DFT results

Crystal  Space group  System  Method  Result
ordered InP$_{0.25}$As$_{0.75}$  C2/m  -  BEEF-vdW  formation energy from the elements 0.00 eV atom⁻¹
ordered Si$_{0.5}$Ge$_{0.25}$Sn$_{0.25}$  P3m1  -2% (10$\bar{1}$0) biaxial strain  HISS+SOC  calculated band-gap energy 0.00 eV
FeCu4S4  I-42m  -  r²SCAN  net magnetization 0.44 μ_B/atom
Mg$_5$Sb$_4$Sr  P$\bar{3}$m1  -  r²SCAN+rVV10  direction-averaged hole mass m$_h$ (harmonic mean) 0.237 m₀
Au$_3$FrS$_2$  C2/m  -  r²SCAN  largest normal-mode wavenumber at the simulation cell's Brillouin-zone center 332.2 cm⁻¹
Al$_2$Pd$_3$Sc  P4/mmm  -  PET-OMAD-S (machine-learned potential)  polycrystalline shear modulus in the Voigt-Reuss-Hill approximation 46.91 GPa; aggregate Young's modulus Y (VRH) 126.3 GPa; elastic stiffness c11 166.6 GPa; elastic stiffness c12 119.2 GPa; elastic stiffness c13 116.9 GPa; elastic stiffness c33 195.9 GPa
OSc$_2$  P$\bar{3}$m1  -  LDA  density of states within about 0.2 eV of the Fermi energy 0.952 states/eV per atom; Fermi velocity averaged over the Fermi surface 2.413 10⁵ m/s
La$_3$O$_6$Y  P3m1  -  MACE-MPA-0 (machine-learned potential)  volume per atom 15.9 A^3/atom
Al$_2$Co$_2$Si  P$\bar{3}$m1  -  HISS  density of states within about 0.2 eV of the Fermi energy 0.389 states/eV per atom; polycrystalline shear modulus in the Voigt-Reuss-Hill approximation 109.3 GPa; aggregate Young's modulus Y (VRH) 275.5 GPa; elastic stiffness c11 334.1 GPa; elastic stiffness c12 157.6 GPa; elastic stiffness c13 102.2 GPa
Al$_3$MnRh$_2$  P4/mmm  +1% (110) biaxial strain  PBEsol  net magnetization 0.28 μ_B/atom
ordered Cd$_{0.2}$Zn$_{0.8}$S$_{0.2}$Te$_{0.8}$  I$\bar{4}$  -  PBE0-1/3  lowest optical-branch frequency at the BZ center (negative for an imaginary mode) 60.08 cm⁻¹
TaW2B6  R-3m  -0.5% uniaxial strain along [11-20]  r²SCAN  ⟨ε$_⊥$⟩ 0.152 %